Computed values

In₃Al₂P₃As₂ in No. 160, (0001) in-plane biaxial strain of -1.2% by PET-OMat-S+D3(BJ) (machine-learned potential) => volume 24.0 Å³ per atom
SNF3 in Pnma, at 4 GPa by HSE06+D3 (remark: doubtful: two programs disagree under rev-vdW-DF2) => volume 12.4 Å³ per atom
Y₆WS₁₂ in No. 148, (0001) in-plane biaxial strain of -1.6% by hybrid DFT (HSE06) => theoretical band gap 1.25 eV
Mg2Ni8ZnAu in P-4m2 by DFT (r2SCAN) => volume 12.4 Å³ per atom
AuCdSb in No. 198 by hybrid DFT (HSE06) => density of states within about 0.4 eV of the Fermi level 0.301 states/eV per atom
C₆H₅FN₂ in No. 2, external pressure of 4.5 GPa by rVV10 => volume 8.2 Å³ per atom
WO₃ in No. 60, external pressure of 12 GPa by r2SCANh => theoretical smallest direct gap 2.862 eV [observed: WO3 (P21/c) at ambient pressure: smallest direct gap 3.5 eV (direct optical gap, photoelectrochemical)]
Mn₆ZnSnN₂ in No. 123, under uniaxial strain of +2% in the [100] direction by PBEsol+DMFT => largest lasting moment of a d shell in the paramagnet 3.202 μB, largest instantaneous moment of a d shell 3.438 μB
Au₂AgCu₂Zn₂ in No. 12 by PET-OMAD-S (machine-learned potential) => shear modulus (Hill average) 26.99 GPa, Young's modulus (Hill average) 75.84 GPa, Poisson's ratio (Hill average) 0.405, longitudinal speed of sound in a polycrystal 3.662 km/s, transverse speed of sound in a polycrystal 1.462 km/s, elastic Debye temperature 203.3 K
Pb₅CdSe₆ in No. 164, external pressure of 2 GPa by DFT (PBEsol) => volume 26.4 Å³ per atom
K₂Sc₂As₂O in No. 139 by rev-vdW-DF2 => volume 22.8 Å³ per atom
C48H20I4 in P-1 by rVV10 => theoretical smallest direct gap 2.072 eV
NaGeP in R3m by DFT (PBEsol) => volume 21.4 Å³ per atom
chalcopyrite CuGaSe2 in I-42d by WC (remark: doubtful: the gap is so narrow that the bands may be crossed or inverted) => theoretical smallest direct gap 0.051 eV [observed: band gap 1.66 eV (chalcopyrite)]
Ca₂MnO₄ in No. 139 by DFT (r2SCAN) (remark: not the ground state) => density 4.102 g/cm³, mean distance to the nearest neighbour 1.988 Å, lattice constant a 3.701 Å, lattice constant c 11.77 Å, mean distance from the Mn site to its 6 nearest neighbours 1.871 Å [observed: density 4.067 g/cm³ (K2NiF4 type, powder, 298 K, from measured lattice constants, X-ray density), a = 3.67, c = 12.08 Å (K2MgF4 type)]
CrRu₃ in No. 221 by PET-OMat-S (machine-learned potential) => shear modulus (Hill average) 131.1 GPa, Young's modulus (Hill average) 336.5 GPa, elastic constant C11 359.2 GPa, elastic constant C12 209.1 GPa, elastic constant C44 190.3 GPa, Poisson's ratio (Hill average) 0.284